Calculated properties

CaMgPtGaO6 [R3, no. 146] | PBEsol | bulk modulus K 171 GPa
HfRu2Si2 [I4/mmm, no. 139] | PBEsol | bulk modulus K 210 GPa
ordered Ga0.2Al0.8P [I-4m2, no. 119] | GFN1-xTB (tight binding) | bulk modulus K 67 GPa
ZrW2MoSi8 [Pmmm, no. 47] | PBEsol | bulk modulus K 199 GPa
ZnSiN2 [P3m1, no. 156] | PBEsol | bulk modulus K 185 GPa
Ga2InSb2 [P-3m1] | PET-OMat-S (machine-learned potential) | bulk modulus K 32 GPa
Ta2NbCN2 [Cm, no. 8] | PBEsol | bulk modulus K 334 GPa
Ta3PtN [Pm-3m] | SevenNet-0 (machine-learned potential) | bulk modulus K 254 GPa